DFT results

Within DFT-r2SCAN, Pt6Rh2Nb [P4_2/mnm] is found to have a number of electrons in occupied 4d states per Nb atom of 4.0, a barycentre of the filled part of the Nb 4d band referenced to the Fermi energy of -3.75 eV, a number of electrons in occupied 4d states per Rh atom of 8.2, a barycentre of the filled part of the Rh 4d band referenced to the Fermi energy of -2.75 eV, a number of electrons in occupied 5d states per Pt atom of 8.9 and a barycentre of the filled part of the Pt 5d band referenced to the Fermi energy of -3.71 eV.